Simulation summary

| Crystal | Case | Functional | Remark | Result |
|---|---|---|---|---|
| GaAs:P (F-43m, N_P = 6.9×10²⁰ cm⁻³, 3.12% of As sites) | periodic array of neutral dopants, at the undoped r2SCAN lattice, no spin-orbit coupling | r²SCAN | not checked against measurements | theoretical EC − EV of the undoped host 0.926 eV; theoretical doped-supercell band gap (filled to empty bands, sampled k-points) 0.937 eV |
| InGaZnO4 (R3m) with Sb on 11.1% of the Zn sites (1.4×10²¹ cm⁻³) | crystal with Ga and Zn in separate layers, periodic array of neutral dopants, at the undoped r2SCAN lattice, site symmetry m, no spin-orbit coupling | TASK on r2SCAN geometries | not checked against measurements | theoretical EC − EV of the undoped host 2.672 eV |